Computed values

Formula; System; Theory; Remark; Result
defect complex of C_O and H near the interface of amorphous HfO2 on amorphous In3GaZn2O8; in the amorphous In3GaZn2O8, 2.5 Å away from interface 1; HISS; "one site in one model; includes a wider rearrangement of the stack; its depth differs with its charge; the passivant doesn't stay bonded at the defect; not checked against measurements"; "binding energy (positive if bound) relative to a free H atom (charge +4 before and after) 2.11 eV; binding energy (positive if bound) relative to a free H atom (charge +3 before and after) 3.53 eV; binding energy (positive if bound) relative to a free H atom (Fermi level at the VBM of amorphous In3GaZn2O8) 4.25 eV; binding energy (positive if bound) relative to a free H atom (Fermi level at mid-gap of amorphous In3GaZn2O8) 2.66 eV; binding energy (positive if bound) relative to a free H atom (Fermi level at the CBM of amorphous In3GaZn2O8) 2.73 eV"
In-Ga-Zn oxide (amorphous, 3:2:1 metal atomic ratio); "In atom (bonded to 6 O; 3.25 Å from the defect) at interstitial H (charge -1; as a hydroxyl; nearest metals Ga at 2.3 Å, Ga at 2.5 Å, In at 2.6 Å, In at 3.1 Å and In at 3.2 Å)"; r²SCAN; "such values missed their lab check, which had only other elements; a learned potential made the glass; metals trap two of the electrons, and in HSE06 such forms are almost never as stable as charge +1; includes a lasting rearrangement of the glass"; "quadrupole coupling C_Q of ¹¹⁵In 249 MHz; field-gradient asymmetry η 0.47"
Rh(Me-amd)(CO)2 adsorbed on Rh(111) precovered with 11.4 Al per nm²; 1.57 nm² cell, Me-amd: N,N'-dimethylacetamidinate; rev-vdW-DF2; "the surface itself rearranges; the layer rearranges into a higher form than its reference, and a lower one may exist; an adsorbed state may be short-lived; it may split as it lands; the layer has a lower arrangement that the search missed; the search may have missed a lower arrangement of the layer"; "net Bader charge on the adsorbate -3.30 e; work function change on adsorption -0.35 eV; highest harmonic wavenumber of the adsorbate 3015 cm-1"
CH2C(CH)CH2 surface species on a NiAl(100) slab with aluminum termination; -; optB88-vdW//rev-vdW-DF2; the same calculation in rev-vdW-DF2 missed its lab check; formation energy (against CH4(g) and H2(g)) 1.98 eV
beta-Ga2O3; substitutional Mn impurity at the Ga site, charge -1, spin 5/2, on the Ga site with 6 O at a mean 2.00 Å, about Cs symmetry, nucleus: O with 2 Ga at 1.80 Å and 1 Mn at 2.06 Å, 2.06 Å from the atom with the most spin; HSE; -; "isotropic ¹⁷O hyperfine coupling a -10.6 MHz; axial ¹⁷O hyperfine coupling b (A∥ = a + 2b) -0.86 MHz; quadrupole coupling eQVzz/h of ¹⁷O 5.75 MHz; field-gradient asymmetry η 0.56; net spin on the atom (in its Voronoi cell) 0.056 electrons; net s spin on the atom (in its PAW sphere) 0.005 electrons"
wurtzite CaO with 1 Be for Ca in 16 formula units; stress-free; GGA-PBEsol; "not checked against measurements; the wurtzite cell's phonons weren't tested"; energy relative to the rock-salt phase 162.5 meV per formula unit
antiferrodistortive SrTiO3; substitutional Ru impurity at the Ti site, charge 0, spin 1, about C1 symmetry, nucleus: O with 1 Ti at 1.92 Å, 1 Ru at 1.99 Å and 2 Sr at 2.66 Å, 1.99 Å from the atom with the most spin; HSE; some of the distortion may be the host's own; "principal ¹⁷O hyperfine value (smallest in size) 2.56 MHz; principal ¹⁷O hyperfine value (middle in size) 4.12 MHz; principal ¹⁷O hyperfine value (largest in size) -7.02 MHz; core-polarization part of the isotropic ¹⁷O hyperfine coupling 1.88 MHz"
thermal MoSi2 ALD on Si-terminated hexagonal MoSi2(10-11) using a Mo(PF3)6/Si2H6 pulse sequence; doses: 10 Pa for 2 s then 100 Pa for 10 s, with 5 s purges; a mean-field microkinetic model on optB88-vdW//rev-vdW-DF2 (worse than guessing on published processes); "this model missed its lab check; no growth of MoSi2; that may be false, as this functional puts deposition too far uphill"; "net Mo growth per cycle (100 °C) 0.00 atoms/nm²; net Si growth per cycle (100 °C) 0.00 atoms/nm²; net Mo growth per cycle (200 °C) 0.00 atoms/nm²; net Si growth per cycle (200 °C) 0.00 atoms/nm²; net Mo growth per cycle (300 °C) 0.00 atoms/nm²; net Si growth per cycle (300 °C) 0.00 atoms/nm²"
hydroxylated monoclinic ZrO2(-111), with 4.5 bridging OH per nm²; "C atom (bonded to O and Ru; one of 2 alike) of intact adsorbed RuCpEt(CO)2, coverage 0.75 per nm²"; PBEsol ΔSCF on r²SCAN+rVV10 geometries; not checked against measurements; core-level C 1s binding-energy shift (relative to C bonded to O and Ru in gaseous RuCpEt(CO)2) -0.34 eV
Si; Se on a lattice site paired with Se on a lattice site, charge +1, spin 1/2, about D3d symmetry, nucleus: Si with 4 Si at 2.35 to 2.36 Å, 5.86 Å from the atom with the most spin, mean of 12 alike; PBEsol on HSE06 geometries; "probably depends on the cell's size; sensitive to the k-mesh; the isotropic part lacks core polarization"; "isotropic ²⁹Si hyperfine coupling a -9.74 MHz; axial ²⁹Si hyperfine coupling b (A∥ = a + 2b) -0.29 MHz"
unsupported 4-cation-layer slab model of the rutile (P42/mnm) GeO2 (110) surface; (2×1) surface cell of 36 Å², 4 HF adsorbed per side; r²SCAN+rVV10; not checked against measurements; "surface energy (mean of both faces, relative to the crystal and free HF at 0 K) -0.79 J/m²; energy relative to the bulk rutile (P42/mnm) phase and free HF at 0 K -220.2 meV per cation; energy change from the bare film (per HF taken up, negative if favorable) -1.235 eV"
N(CH3)2 on Al-terminated Al3Ti(110) with 8.6 C atoms per nm² preadsorbed; in-plane cell area 1.4 nm²; RPBE//rev-vdW-DF2; "the same calculation in rev-vdW-DF2 missed its lab check on clean surfaces; the surface itself rearranges; the layer rearranges into a lower form than its reference; the layer has a lower arrangement that the search missed; may include a further rebuilding of the surface"; "formation energy (against CH4(g), NH3(g) and H2(g)) 0.55 eV; change in adsorption energy from the clean surface (positive if weaker) -1.23 eV"
the reaction (CH3)2NNH2* → CH3N(CH2)NH2* + H* on Ru(0001) precovered with 3.1 Me-amd per nm²; 1.59 nm² cell, Me-amd: N,N'-dimethylacetamidinate; r²SCAN+rVV10//rev-vdW-DF2; the same calculation in rev-vdW-DF2 missed its lab check on clean surfaces' barriers; activation barrier from the adsorbed reactant 0.55 eV
clean β-Si3N4(0001) slab; N atom (bonded to 2 H and N) of intact adsorbed N2H4, at a coverage of 0.67/nm²; r²SCAN on r²SCAN+rVV10 geometries; the surface is metastable, as it has a lower form; "Bader charge of N (ground state) -0.77 e; Bader charge of N (with the core hole, counting its charge) -0.88 e; adsorbate's gain of Bader electrons with the core hole (which overstates the charge transfer) 0.21"
dangling bond on an N atom bonded to two Ga and one Al, near Si3N4/polar-Al0.25Ga0.75N interfaces; 0.9 Å into the Al0.25Ga0.75N from interface 2, the N face, (000-1), of Al0.25Ga0.75N against Si3N4, total charge 0, reaction: N• + H2 → N-H + H; r²SCAN; "one path at one site in one model; not checked against measurements"; reaction energy from separated reactants to separated products -0.14 eV
solid Rh(C10H16)(C5Me5) (C10H16 has SMILES CC1=C(C)C(C)C(C)=C1C); molecular crystal, orthorhombic, Pbca, Z = 8; rev-vdW-DF2; "this method missed its lab check on differences between like compounds; this functional's sublimation energies depend on the pseudopotentials"; "static sublimation energy (no vibrations) 107.1 kJ/mol; sublimation enthalpy at 298 K (estimated as the static energy minus 2RT) 102.1 kJ/mol; energy to separate the crystal into unrelaxed molecules 110.0 kJ/mol; energy change of a free molecule on relaxing from its shape in the crystal -3.0 kJ/mol"